Formula & Space group & Case & Method & Calculated energy gap [eV] & measured \\
\hline
Au2S & Pn-3m & at 4 GPa & M05-2X & 5.1 & - \\
In2AlGaSe6 & P1 & at 2 GPa & DFT (LDA) & 0.9 & - \\
rock salt TaC & Fm-3m & - & DFT (r2SCAN) & 0.0 & - \\
trigonal ZrWS$_2$Se$_2$ & P3m1 & (0001)-plane biaxial strain: +1.6%, cell clamped out of plane & HSE12s & 0.0 & - \\
wurtzite InSb & P63mc & +1.5% shear strain between [0001] and [1-100] & DFT (PBEsol) & 0.0 & unstrained InSb (zincblende, F-43m): band gap 0.17 eV (300 K) \\
Zn7P & Fm-3m & on the lattice of Cu7P & HSE12 & 0.0 & - \\
orthorhombic Sc$_2$OS$_2$ & Cmc2$_1$ & - & HSE06+D3(BJ) & 2.7 & - \\
rhombohedral PdInAu & R-3m & - & WC & 0.0 & - \\
tetragonal MgK$_2$GeSe$_4$ & I-42m & (110)-plane biaxial strain: +3.6%, cell clamped out of plane & RS-DDH & 3.5 & - \\
trigonal GaBiAg$_2$O$_4$ & P-3m1 & - & WC & 0.4 & - \\
hexagonal ZnMg$_5$O$_6$ & P-6m2 & -1% biaxial strain parallel to (11-20) & DD-r2SCANH & 6.0 & - \\
monoclinic PbHfSr$_4$O$_8$ & P2/m & shear strain of +2.25% between the [001] and [010] directions & r2SCAN+SOC & 2.4 & - \\
orthorhombic SnLi$_2$Se$_3$ & Imm2 & - & SG4 & 1.0 & - \\
CsCl-type CuTi & - & using the TiRu cell parameters & hybrid DFT (HSE06) & 0.0 & - \\
monoclinic WLuMgCaO$_6$ & Cm & using the CaMgScWO$_6$ cell parameters & hybrid DFT (HSE06) & 0.0 & - \\
triclinic CdKSbBr$_5$Cl & P1 & - & LAK & 3.4 & - \\